First-principles data

Within r²SCAN, Mo (bcc) sigma-5 (310)[001] symmetric tilt boundary containing Ga (substituting for Mo 1.2 Å from the boundary plane, one solute atom per 0.78 nm²) (remark: this method missed its lab check) is found to have a segregation energy from a substitutional site in bulk Mo (negative if bound) of -0.38 eV.